Calculated properties

We ran r²SCAN+rVV10 on a (021)-oriented surface of YScAl (Cmcm) and found that its work function is 2.95 eV.
When a (211)-oriented surface of La₄PbSb₂ (I4̄2d) is calculated with r²SCAN+rVV10, the surface energy per unit area is 0.99 J/m^2.
We ran r²SCAN on CeRu4P12 (Im-3) and found that its average volume per atom is 15.4 Å³/atom.
When Hg₂Ge₂As₃P (C2) is calculated with r²SCAN, the average volume per atom is 24.6 Å³/atom.
We ran r²SCAN on a (001)-oriented surface of Er₂Ni₅B₄ (C2/m) and found that its r2SCAN molecular adsorption energy of H₂S is -1.36 eV.
We ran r²SCAN on a (041)-oriented surface of Y₂AlH₂ (Cmcm) and found that its surface energy per unit area is 1.02 J/m^2.
When a (011)-oriented surface of BaAg₂Te₂ (Pnma) is calculated with r²SCAN, the surface energy per unit area is 0.42 J/m^2.
We ran r²SCAN+rVV10 on Sr4LaO(BO3)3 (Cm) and found that its net magnetic moment μ is 0.00 μB per atom.